Computed values

A sheet of ordered InSe0.75S0.25 was studied in LDA (remark: doubtful: it includes the strain energy of another functional's geometry), where its mixing enthalpy ΔH_mix with respect to InSe and InS in the same 2D structure equals 2.512 meV per atom.